Formula	Space group	Method	Result	observed
TlMg₂SbTe₄	R3̄m	r2SCAN+rVV10	calculated density 5.97 g cm⁻³; decomposition energy ΔE_d (compound minus competing phases) 67 meV atom⁻¹; energy of cohesion 2.92 eV atom⁻¹	-
LaPt₂B₂C	I4/mmm	DFT (r2SCAN)	calculated density 11.53 g cm⁻³; decomposition energy ΔE_d (compound minus competing phases) 20 meV atom⁻¹; energy of cohesion 6.60 eV atom⁻¹; DOS(E_F) 0.34 per eV per atom	-
Pt₃Bi₂Te₂	R3̄m	r2SCAN+rVV10	calculated density 12.24 g cm⁻³; decomposition energy ΔE_d (compound minus competing phases) 36 meV atom⁻¹; energy of cohesion 4.37 eV atom⁻¹; DOS(E_F) 0.39 per eV per atom	-
Ni₃Be₂Zn	Cmmm	DFT (r2SCAN)	calculated density 7.36 g cm⁻³; decomposition energy ΔE_d (compound minus competing phases) 76 meV atom⁻¹; energy of cohesion 4.16 eV atom⁻¹; DOS(E_F) 0.48 per eV per atom	-
M-type LuTaO₄	-	DFT (r2SCAN)	calculated density 9.82 g cm⁻³; decomposition energy ΔE_d (compound minus competing phases) -60 meV atom⁻¹; energy of cohesion 7.46 eV atom⁻¹	LuTaO4 (phase not stated): density 9.75 g/cm³
Sr₂TaSbO₆	C2/m	DFT (r2SCAN)	calculated density 6.64 g cm⁻³; decomposition energy ΔE_d (compound minus competing phases) 157 meV atom⁻¹; energy of cohesion 5.83 eV atom⁻¹	-
Ca₇GeN₆	Pbcn	DFT (r2SCAN)	calculated density 3.33 g cm⁻³; decomposition energy ΔE_d (compound minus competing phases) -1 meV atom⁻¹; energy of cohesion 4.35 eV atom⁻¹	-
BaAg₂Pb	Pmmn	DFT (r2SCAN)	calculated density 8.04 g cm⁻³; energy of cohesion 2.99 eV atom⁻¹; DOS(E_F) 0.212 per eV per atom	-
ScBiSb₂	R3̄m	r2SCAN+rVV10	calculated density 7.23 g cm⁻³; decomposition energy ΔE_d (compound minus competing phases) 145 meV atom⁻¹; energy of cohesion 3.52 eV atom⁻¹; DOS(E_F) 0.02 per eV per atom	-
BeAlF₅	C2/c	r2SCAN+rVV10	calculated density 2.99 g cm⁻³; energy of cohesion 5.46 eV atom⁻¹	-
MgHgZn	P6₃/mmc	DFT (r2SCAN)	calculated density 8.50 g cm⁻³; energy of cohesion 1.33 eV atom⁻¹; DOS(E_F) 0.257 per eV per atom	-
NaLi₂(N₃)₃	R3̄c	DFT (r2SCAN)	calculated density 1.88 g cm⁻³; energy of cohesion 4.09 eV atom⁻¹	-
Ti₂B₂C	P6̄m2	DFT (r2SCAN)	calculated density 4.53 g cm⁻³; energy of cohesion 6.64 eV atom⁻¹; DOS(E_F) 0.421 per eV per atom	-
LiMoSi	P4/nmm	DFT (PBEsol)	calculated density 4.56 g cm⁻³; DOS(E_F) 0.41 per eV per atom	-
ThPaPt2	P21/c	DFT (r2SCAN)	calculated density 15.03 g cm⁻³; decomposition energy ΔE_d (compound minus competing phases) 26 meV atom⁻¹; energy of cohesion 7.03 eV atom⁻¹; DOS(E_F) 1.12 per eV per atom	-
Li₄CaSb₂	P6₃/mmc	DFT (r2SCAN)	calculated density 3.35 g cm⁻³; decomposition energy ΔE_d (compound minus competing phases) 54 meV atom⁻¹; energy of cohesion 2.77 eV atom⁻¹	-